{"formula": "Li6Be3(BO3)4", "sg": "P-1", "xc": "r2SCAN", "hole mass (at 29° from [101]) [m_e]": 4.7, "hole mass (at 17° from [10−1]) [m_e]": 5.8}
{"formula": "RbK2Mn2F7", "sg": "I4/mmm", "xc": "r2SCAN+U", "hole mass (in the ab plane) [m_e]": 28}